First-principles data

L11 PtCu (R-3m) was studied in AM05, where its near-Fermi-level density of states (DOS, window half-width ≈ 0.2 eV) equals 0.417 states/eV per atom, its Fermi velocity averaged over the Fermi surface equals 7.488 10⁵ m/s, its isotropically averaged Drude plasma energy equals 7.072 eV, its ħω_p,ab equals 7.923 eV, its intraband plasma energy for polarisation parallel to the c axis equals 4.947 eV and its product of resistivity and electron mean free path, averaged over directions equals 8.199 10⁻¹⁶ Ω m². B₃N₂P (I4̄m2) (under an applied pressure of 12 GPa) was studied in PBEsol on HSE06 bands + SOC, where its directionally averaged electron mobility at room temperature equals 600.3 cm2/V·s, its mobility of electrons within the basal plane at room temperature equals 559.9 cm2/V·s, its μ_e,∥c (300 K) equals 681.1 cm2/V·s, its directionally averaged hole mobility at room temperature equals 189.6 cm2/V·s, its μ_h in the basal plane at room temperature equals 239.3 cm2/V·s and its c-axis hole mobility at room temperature equals 90.26 cm2/V·s. Within PBEsol, Rb₃Br₂Cl (Cmcm) (lattice fixed to that of Cs₃Br₂Cl) is found to have a calculated band gap of 4.00 eV. V₂Co (Fmmm) was studied in r²SCAN, where its lowest zone-centre optic mode frequency (negative when imaginary) equals 172.9 cm-1. Within HISS+SOC, MgCu₂SiTe₃Se (Cm) is found to have a mean atomic volume of 26.3 Å³/atom. Ba₂CN₂BrI (Cm) (under an applied pressure of 1.5 GPa) was studied in PBEsol, where its calculated minimum direct energy gap equals 3.940 eV. ordered Mg₀.₅Cd₀.₅HOF (Pm) was studied in PBEsol, where its lowest zone-centre optic mode frequency (negative when imaginary) equals 105.5 cm-1, its one-third of the trace of the high-frequency dielectric tensor equals 2.803 and its zero-frequency electronic refractive index (directional average) equals 1.674. CsClF (I4/mmm) was studied in SevenNet-0 (machine-learned potential), where its compression modulus equals 14 GPa. Within PBEsol, Sn5GeSi4C2 (Cm) (-2% biaxial strain in the (001) plane) is found to have a strain energy of 9.879 meV atom⁻¹ and a ⟨σ_∥⟩ (tension positive) of -3.826 GPa. Within RS-DDH, K₂TlVSe₄ (I4̄2m) is found to have a calculated minimum direct energy gap of 2.462 eV. Ni₅Pd (R32) was studied in AM05, where its net magnetization equals 0.60 Bohr magnetons per atom. rutile-type ruthenia (ε_biax = -2.25% in the (001) plane) was studied in HSE06, where its lowest zone-centre optic mode frequency (negative when imaginary) equals 191.4 cm-1. Within HSE06, Mg₃RhCu₂ (P3̄m1) is found to have a calculated band gap of 0.00 eV. Within r²SCAN, BaPdO₃ (P6₃mc) is found to have a mean atomic volume of 15.1 Å³/atom. K4ZnSb2 (R-3m) (-2% biaxial strain in the (10-10) plane) was studied in HSE06 (remark: without LO-TO splitting), where its maximum zone-center phonon frequency (no LO-TO splitting) equals 287 cm-1. Within HSE06, RbIn₂ClBr₂ (I4/mmm) (lattice fixed to that of KIn₂ClBr₂) is found to have a calculated minimum direct energy gap of 2.394 eV. TiNbSi (I4mm) was studied in HSE06 (remark: doubtful: it includes the strain energy of another functional's geometry), where its formation enthalpy equals -0.49 eV atom⁻¹. RbAuS (Cmcm) (lattice fixed to that of CsAuS) was studied in r²SCAN, where its average nearest-neighbour interatomic distance equals 2.719 Å and its average of the 13 shortest interatomic distances from the Rb site equals 3.847 Å. TiSi3C4 (P3m1) was studied in PBEsol, where its electron effective mass equals 1.03 m_0. CaCd₃F₈ (Pm3̄m) was studied in r²SCAN, where its calculated density equals 5.575 g/cm³, its average nearest-neighbour interatomic distance equals 2.338 Å, its cell parameter a equals 5.402 Å, its mean Ca–neighbor distance (8 nearest neighbors) equals 2.343 Å and its mean Cd–neighbor distance (8 nearest neighbors) equals 2.338 Å. Within PBEsol, PtRhCu₆ (P4/mmm) is found to have a formation enthalpy of -0.03 eV atom⁻¹. CsRbZnS (F-43m) was studied in WC, where its hole eff. mass (directional harmonic avg.) equals 0.965 m_0, its stiffness matrix element C13 equals 24.63 GPa and its stiffness matrix element C33 equals 28.58 GPa. wurtzite-kesterite CZSiS (uniaxial strain ∥ [100]: -1%) was studied in PET-OMat-S (machine-learned potential), where its strain energy equals 0.824 meV atom⁻¹ and its uniaxial stress (tension positive) equals -1.399 GPa. InGaAl₄P₂As₄ (Cm) (ε_biax = +3% in the (100) plane) was studied in PBEsol (remark: doubtful), where its one-third of the trace of the high-frequency dielectric tensor equals 10.61 and its zero-frequency electronic refractive index (directional average) equals 3.257.